Computed values

When the reaction BuCCH → C6H10* (in which the surface's Si-N bond parts; BuCCH = 1-hexyne) on non-crystalline Si3N4 with 4.3 surface NH2 and 4.3 surface NH per square nanometer (1.16 nm² periodic slab, gas held at 10 Pa) is calculated with transition-state theory on optB88-vdW//r2SCAN+rVV10 (remark: r2SCAN+rVV10 missed its lab check on sticking probabilities; its edge-sharing tetrahedra may be unusually reactive; one patch of a glass that a learned potential made; the slab has a lower form; with estimated vibrations), the log10 of the forward rate constant from the adsorbed state (s⁻¹) at 250 °C is -10.2.
We ran transition-state theory on rev-vdW-DF2//r2SCAN+rVV10 on the reaction Ru(tmm)(CO)3 → Ru(tmm)(CO)2* + CO (Ru(tmm)(CO)3 = tricarbonyl(trimethylenemethane)ruthenium) at a full inhibitor layer of 3-hexyne (bound by hexyne + H* → C6H11*; 2.5 per nm²) on a-HfO2 (6.7 OH/nm²) (1.19 nm² periodic slab, gas held at 10 Pa) (remark: not checked against measurements; a higher saddle may lie on the way; from a constrained structure, not a true saddle; one patch of a glass that a learned potential made; with estimated vibrations) and found that its log10 of the forward rate constant from the adsorbed state (s⁻¹) at 250 °C is -22.0.
When the reaction Ru(dmbd)(CO)2* + H2 → Ru(dmbd)(CO)(H2)* + CO (with the co-reactant's H-H bond parted) on OH-terminated amorphous Al2O3 (7.2 groups/nm²) bearing Ru(dmbd)(CO)2* formed from Ru(dmbd)(CO)3 by CO elimination (1.11 nm² periodic slab, gas held at 10 Pa) is calculated with transition-state theory on optB88-vdW//r2SCAN+rVV10 (remark: not checked against measurements; one patch of a glass that a learned potential made; the slab has a lower form; with estimated vibrations), the log10 of the forward rate constant from the adsorbed state (s⁻¹) at 250 °C is -6.4.
When the reaction MoO2Cl2 → MoOCl2* + O* at a full inhibitor layer of butylphosphonic acid (bound by BuPO3H2 → PC4H10O3* + ½ H2; 5.9 per nm²) on bare Mo(110) (1.54 nm² cell, gas at 10 Pa) is calculated with transition-state theory on rev-vdW-DF2//r2SCAN+rVV10 (remark: not checked against measurements; a structure isn't fully relaxed; from a constrained structure, not a true saddle; its electronic state is in doubt; the adsorbed precursor is ionized, so this holds only at about one per cell; the inhibitors move aside, over an unknown barrier; with estimated vibrations), the log10 of the forward rate constant from the adsorbed state (s⁻¹) at 400 °C is -29.6.
When the reaction [C6H17N2Si]* + Hf(MeCp)2Me(OMe) → Me* + [C6H17N2Si]Hf(MeCp)2(OMe)* (Hf(MeCp)2Me(OMe) = methoxo(methyl)bis(methylcyclopentadienyl)hafnium) at a full inhibitor layer of bis(dimethylamino)dimethylsilane (bound by SiMe2(NMe2)2 → SiC6H17N2* + ½ H2; 1.9 per nm²) on bare (0001) face of ruthenium (1.57 nm² periodic slab, gas held at 10 Pa) is calculated with transition-state theory on rev-vdW-DF2//r2SCAN+rVV10 (remark: not checked against measurements; an unconfirmed saddle; with estimated vibrations), the log10 of the forward rate constant from the adsorbed state (s⁻¹) at 250 °C is -7.0.
When the reaction O-[C3H9Si]* + Ru(EtCp)(dmpd) → O-Ru(EtCp)* + [C3H9Si]dmpd (Ru(EtCp)(dmpd) = (2,4-dimethylpentadienyl)(ethylcyclopentadienyl)ruthenium) at a full inhibitor layer of (dimethylamino)trimethylsilane (bound by SiMe3(NMe2) + H* → SiC3H9* + C2H7N; 2.8 per nm²) on a-SiO2 (4.1 OH/nm²) (1.45 nm² periodic slab, gas held at 10 Pa) is calculated with transition-state theory on rev-vdW-DF2//r2SCAN+rVV10 (remark: not checked against measurements; from a constrained structure, not a true saddle; one patch of a glass that a learned potential made; the slab has a lower form; with estimated vibrations), the log10 of the forward rate constant from the adsorbed state (s⁻¹) at 250 °C is -25.2.
When the reaction [C2H2N3]* + MoCl5 → Cl* + [C2H2N3]MoCl4* at a full inhibitor layer of 1,2,4-triazole (bound by triazole → C2H2N3* + ½ H2; 5.6 per nm²) on bare TiN(100) surface (1.78 nm² periodic slab, gas held at 10 Pa) is calculated with transition-state theory on optB88-vdW//r2SCAN+rVV10 (remark: not checked against measurements; from a constrained structure, not a true saddle; its electronic state is in doubt; with estimated vibrations), the log10 of the forward rate constant from the adsorbed state (s⁻¹) at 400 °C is -24.5.
When the reaction HfCp(NMe2)3 → Hf(C5H5)(NMe2)2* + NMe2* (HfCp(NMe2)3 = (cyclopentadienyl)tris(dimethylamido)hafnium) at a full inhibitor layer of pyrrole (bound by pyrrole → C4H4N* + ½ H2; 4.0 per nm²) on bare (111) face of copper (1.48 nm² periodic slab, gas held at 10 Pa) is calculated with transition-state theory on rev-vdW-DF2//r2SCAN+rVV10 (remark: not checked against measurements; an unconfirmed saddle; the inhibitors move aside, over an unknown barrier; with estimated vibrations), the log10 of the forward rate constant from the adsorbed state (s⁻¹) at 250 °C is -4.5.